Simulation summary

Crystal  Symmetry  Method  Result
Nb<sub>4</sub>Co<sub>2</sub>In<sub>5</sub>  P2/m, #10  r2SCAN  Bader partial charge averaged over Nb sites 0.75 e; Bader partial charge averaged over Co sites -0.83 e; Bader partial charge averaged over In sites -0.27 e
Sc<sub>3</sub>Ag<sub>2</sub>Zn<sub>7</sub>  R-3m, #166  r2SCAN  Bader partial charge averaged over Sc sites 1.51 e; Bader partial charge averaged over Ag sites -0.64 e; Bader partial charge averaged over Zn sites -0.47 e
Sr<sub>3</sub>Sb<sub>2</sub>  P-3m1, #164  r²SCAN+rVV10  Bader partial charge averaged over Sr sites 1.38 e; Bader partial charge averaged over Sb sites -2.06 e
CaY<sub>4</sub>Cu<sub>5</sub>  P4/mmm, #123  r2SCAN  Bader partial charge averaged over Ca sites 1.29 e; Bader partial charge averaged over Y sites 1.51 e; Bader partial charge averaged over Cu sites -1.46 e
Ta10Ga6B  P-31m  r2SCAN  Bader partial charge averaged over Ta sites 0.82 e; Bader partial charge averaged over Ga sites -1.06 e; Bader partial charge averaged over B sites -1.78 e
Cu2ZrTe3  P21/m  r²SCAN+rVV10  Bader partial charge averaged over Cu sites 0.04 e; Bader partial charge averaged over Zr sites 1.69 e; Bader partial charge averaged over Te sites -0.59 e
NbCuSn  Pnma, #62  r2SCAN  Bader partial charge averaged over Nb sites 0.90 e; Bader partial charge averaged over Cu sites -0.63 e; Bader partial charge averaged over Sn sites -0.27 e
Sc<sub>4</sub>GaSnC<sub>2</sub>  P-6m2, #187  r2SCAN  Bader partial charge averaged over Sc sites 1.65 e; Bader partial charge averaged over Ga sites -1.19 e; Bader partial charge averaged over Sn sites -0.99 e; Bader partial charge averaged over C sites -2.22 e